First-principles data

BH3* dissociation to BH2* + H* on B/Ru(0001) with 23.6 B atoms/nm², in-plane cell area 1.02 nm² / harmonic transition-state theory on r²SCAN+rVV10//rev-vdW-DF2 (remark: the same calculation in rev-vdW-DF2 missed its lab check on clean surfaces' barriers; the layer has a lower arrangement that the search missed; the saddle has no imaginary mode on a rigid slab; counts from the reactant's rearranged layer; the top may be too high, as its layer is in a higher form than the reactant's; the search may have missed a lower arrangement of the layer) / log10 of the reactive sticking probability at 300 °C: 0.0
bare tetragonal SrTiO3(001), SrO-ended, ordered monolayer of the sulfonic acid C18H38O3S (R-SO3H → RSO3* + H*, R = octadecyl, H* on a surface anion), 3.3 molecules per nm², 1 per cell / r²SCAN+rVV10 on rev-vdW-DF2 geometries (remark: not checked against measurements) / energy change per molecule on reaction of the gas with the uncoated surface (negative if energy is released): -4.48 eV
amorphous Ga-Zn-O with Ga:Zn = 5:1, O atom (bonded to 3 Ga and 1 Zn; 3.19 Å from the defect) at interstitial H (charge -1; as a hydroxyl; nearest metals Zn at 2.5 Å, Ga at 2.5 Å, Zn at 2.6 Å, Ga at 2.8 Å and Ga at 3.0 Å) / LAK on r²SCAN geometries (remark: such values missed their lab check; a learned potential made the glass; metals trap two of the electrons) / C_Q(¹⁷O): -2.56 MHz
wurtzite GaN in P63mc, Sc on Ga's site next to a vacancy of Ga, charge -3, atom: Sc with 4 N at 1.93 to 2.18 Å, part of the defect / r²SCAN ΔSCF (remark: such values missed their lab check, which had only other elements) / Sc 2p core-level binding energy shift relative to substitutional Sc on the Ga site in charge state 0: -1.59 eV / initial-state component of the Sc 2p XPS chemical shift, referenced to scandium substituting for gallium in the 0 charge state: -1.56 eV / final-state relaxation contribution to the Sc 2p BE shift (reference: Sc on the Ga sublattice at charge 0): -0.03 eV
Ga(OH)2(H2O)–OGa(OH)2(H2O) + H3O⁺(aq) (Ga–O acid hydrolysis, Ga2O3 cluster model), microsolvated by 3 additional H2O, c(etchant) = 1 mol/L, bond hydrolysis / r²SCAN-D4/SMD//B3LYP-D4 (remark: this method missed its lab check; the metal has fewer neighbors than in many solids, so may react far more easily than its film; the metal may hold too few waters; ωB97M-V's barriers on metals are below measured ones; forms with a further bridge, which can be much lower, were left out) / Δ‡G at 25 °C (greatest increase from the reactants or any preceding local minimum): 34.3 kJ/mol / per-bond log10 TST rate (rate in s⁻¹) for 1 M etchant at T = 25 °C: 6.8
Al2O3 on (0001) 4H-SiC, O atom (bonded to 3 Al at 1.78 to 1.89 Å; 3.2 Å from the defect's centre; 2.8 Å into the amorphous Al2O3 from the interface at the Si face (0001) of 4H-SiC) at an O vacancy (charge 0; 2.9 Å into the amorphous Al2O3 from the interface at the Si face (0001) of 4H-SiC) in a stack / r²SCAN ΔSCF on HSE06 geometries (remark: atoms' shifts narrowly missed their lab check; one small model of the interface) / XPS binding-energy shift of O 1s from the same atom's defect-free value: 0.23 eV
Si–O bond scission in Si(CH3)(OH)2-OSiH3, a molecular model of low-k organosilicate glass, via acidic hydrolysis with H3O⁺ in water, 4 additional explicit water molecules, 1 M etchant, associative mechanism / LC-ωPBE-D3(BJ)/SMD//B3LYP-D4 (remark: this method missed its lab check; in ωB97M-V/SMD it lies below a neighboring minimum, so is no barrier from that side; probably too high, as the hydronium must stay beside the bond) / ΔG‡(TS1) relative to separated reactants (Si–O formation + 2 H transfers, 25 °C): 78.2 kJ/mol
organosilicate glass (SiCOH) with CH3/Si = 1/3 (Si30C10O55H30 model), reaction Si-O + H2S → Si-SH + H-O of one molecule with one Si-O bond, attack at the Si of one SiO4 unit, 1.62 Å bond taken as typical, leaving O shared by 2 Si with a bridging angle of 136° / r²SCAN+rVV10 (remark: this method missed its lab check on reaction energies; the glass is a bond-switching model) / reaction free energy (25 °C, 1 bar of each gas): 1.87 eV / reaction free energy (400 °C, 1 bar of each gas): 2.49 eV / reaction free energy (900 °C, 1 bar of each gas): 3.28 eV
As2GaIn, Ga primary knock-on atom (PKA), CuAu-ordered zinc blende, PKA bonded to 4 As, 144-atom supercell, 0 K, recoil along [-0.61 -1 0.69], 12° from the nearest bond direction, impact parameter 0.5 Å to the As atom 2.4 Å ahead, single trajectory at E_PKA = 15.7 eV / r²SCAN molecular dynamics / E_pot(t = 650.39 fs) − E_pot(perfect crystal): 9.09 eV / E_pot(t = 980.39 fs) − E_pot(perfect crystal): 7.83 eV
alpha-Al2O3, rhodium substituting for aluminum, charge -3, spin 1/2, about C1 symmetry, nucleus: O with 3 Al at 1.81 to 1.83 Å and 1 Rh at 2.05 Å, 2.05 Å from the atom with the most spin / DD-PBE0 on HSE06 geometries (remark: this charge is never the stable one) / ¹⁷O A_iso: -4.19 MHz / uniaxial hyperfine constant b of the oxygen-17 nucleus (A∥ = a + 2b): -5.25 MHz / ¹⁷O NQCC: -1.52 MHz / N↑ − N↓ in the atom's Voronoi cell: 0.033 electrons
Cu(hfac)(cod) adsorbed on Al-terminated θ-CuAl2(001) precovered with 3.8 C2H5 per nm², 1.83 nm² cell, cod: 1,5-cyclooctadiene, hfac: hexafluoroacetylacetonate / rev-vdW-DF2 (remark: the layer rearranges into a higher form than its reference, and a lower one may exist; an adsorbed state may be short-lived; it may split as it lands) / total net Bader charge summed over the adsorbate atoms: -2.37 e / ΔΦ_ads: -0.10 eV / wavenumber of the stiffest harmonic adsorbate mode: 3107 cm^-1
amorphous Ga-Zn-O with Ga:Zn = 1:1, Zn atom (bonded to 3 O; 2.37 Å from the defect) at interstitial H (charge -1; as a hydroxyl; nearest metals Zn at 2.4 Å, Zn at 2.5 Å, Ga at 2.6 Å, Zn at 2.7 Å and Ga at 2.9 Å) / r2SCAN (remark: not checked against measurements; a learned potential made the glass; metals trap two of the electrons; without the cell's charged background, about 0.2 eV higher per unit of positive charge; with the core hole its sign may differ) / initial-state ΔBE(Zn 1s) vs. the Zn mean in the defect-free film: 1.19 eV / defect-induced initial-state shift in the Zn 1s binding energy of the same atom: 0.42 eV
hexagonal La2O3 in P-3m1, N on O's site next to Si on La's site, charge +3, spin 1/2, on the O site with 4 La at a mean 2.39 Å, about C1 symmetry, nucleus: O with 1 Si at 1.64 Å and 3 La at 2.43 to 2.59 Å, 2.75 Å from the atom with the most spin / r²SCAN on HSE06 geometries (remark: in a test radical the isotropic part was over 25% off the all-electron value) / ¹⁷O A_iso: -5.01 MHz / uniaxial hyperfine constant b of the oxygen-17 nucleus (A∥ = a + 2b): -3.23 MHz
IrSi in Pnma, No. 62, chlorine at an interstitial site, preferred site, Cl from HCl with H2 evolution / PBEsol on rescaled r²SCAN geometries (remark: not checked against measurements; the small cell strains the interstitial, raising its energy) / solution energy without ZPE correction: 5.52 eV / solution energy E_sol with r²SCAN ZPE: 5.53 eV
Ge, substitutional silicon next to hydrogen at an interstitial site, total magnetic moment 0 μB for q = +1 and 1 μB for q = 0 / HISS (remark: one charge is never the lowest (negative U)) / mass-weighted atomic displacement between the relaxed +1 and 0 charge states: 1.39 amu^½ Å / maximum displacement of any atom between the q = +1 and q = 0 geometries: 0.09 Å
P63mc GaN containing 2.7×10²¹ cm⁻³ of Sc_Ga substitutional defects (6.25% of Ga sites), periodically repeated neutral dopants, lattice constants fixed at the undoped r2SCAN values, no SOC / r2SCAN (remark: not checked against measurements) / CB velocity ratio (doped/undoped, corrected for zone folding, at the EF expected for 1 e⁻ per dopant): 0.97 / retained spectral weight (unfolded conduction band, at the level for 1 electron/dopant): 90 % / fraction of conduction-band weight on scandium at the level one electron per dopant would fill to: 4.0 % / CB weight on replaced host atom (undoped, at EF for n = N_dopant): 2.2 %
the reaction Rh(EtCp)(cod)* → Rh(cyclo[C(CHCH3)CHCHCHCH])(cod)* + H* on Rh(111) precovered with 7.6 O per nm², 1.57 nm² cell, cod: 1,5-cyclooctadiene / rev-vdW-DF2 (remark: this method missed its lab check on clean surfaces' barriers; the layer has a lower arrangement that the search missed; the layer rearranges into a higher form than its reference, and a lower one may exist; the search may have missed a lower arrangement of the layer; it binds differently on the clean surface) / TS energy shift, covered minus clean surface, gas-referenced: 0.67 eV
uncovered (111) face of nickel, surface Ni atom (bonded to 9 Ni, and to Cl and Mo of the adsorbate; 0.1 Å above the adsorbate-free surface's top heavy atom; one of 2 alike) beside the adsorbed product of the step MoCl5 → MoCl4* + Cl*, at a coverage of 1.20/nm² / RPBE ΔSCF on r²SCAN+rVV10 geometries (remark: its lab check passed, but had no case like this; the product may have lower forms; about the mean of a spin-split line) / ΔBE(Ni 2p3/2) vs. the substrate peak: -0.13 eV
S in place of one Si atom 5.1 Å below the Si/Ti-terminated Ti5Si3(0001) surface / rev-vdW-DF2 (remark: this method missed its lab check on pure metals; not fully relaxed) / S-for-Si substitutional energy with μ(S) = E(H2S, gas) − E(H2, gas) and μ(Si) = E(solid Si) per atom: -0.90 eV
H-abstraction step Mo((CH3)3CN)2(N(CH3)2)2* → Mo(CH3C(CH2)(CH3)N)((CH3)3CN)(N(CH3)2)2* + H* on Mo(110) with a CH3 precoverage of 5.7 per nm², in-plane cell area 1.75 nm² / optB88-vdW//rev-vdW-DF2 (remark: the same calculation in rev-vdW-DF2 missed its lab check on clean surfaces' barriers; getting through the layer probably has a higher barrier) / activation barrier relative to the adsorbed reactant: 1.03 eV / apparent activation barrier, referenced to the gas-phase reactant: -0.10 eV
gaseous RhH, name: rhodium monohydride / binary-encounter-Bethe (BEB) theory on G0W0 levels//ωB97X-D3(BJ) (remark: not checked against measurements) / total electron-impact ionization cross section at 70 eV: 7.79 Å² / total electron-impact ionization cross section at 100 eV: 7.53 Å² / total electron-impact ionization cross section at 200 eV: 6.06 Å² / total electron-impact ionization cross section at 500 eV: 3.64 Å² / total electron-impact ionization cross section at 1000 eV: 2.23 Å²
dissociation of adsorbed cyclo[CH(SiH3)CHCHCHCH] into adsorbed Cp and SiH3 on the Si-terminated HfSi(210) surface (lattice parameters b < c < a) / optB88-vdW//rev-vdW-DF2 (remark: the same calculation in rev-vdW-DF2 missed its lab check) / activation barrier relative to the adsorbed reactant: 0.43 eV / apparent activation barrier, referenced to the gas-phase reactant: -1.45 eV
AbA AbA WSSe bilayer, upper layer S-W-Se and lower layer Se-W-S (bottom to top), P = 4 GPa along the layer normal, ABC notation starting at the bottom, uppercase for anion sites / HSE06-D3(BJ) on r²SCAN+rVV10 geometries (remark: not checked against measurements; sensitive to the layer spacing, which this method didn't relax) / ΔE (ΔH under pressure) vs. AbA BcB stacking: 268.88 meV per unit cell
WF6 adsorbed on OH-terminated amorphous Ta2O5 (4.7 OH nm⁻²), molecular adsorption, coverage 0.79 nm⁻² / rev-vdW-DF2//r²SCAN+rVV10 (remark: not checked against measurements; one small patch, and a learned potential made the glass; the surface is metastable, as it has a lower form) / ΔE_ads (negative means binding): -0.88 eV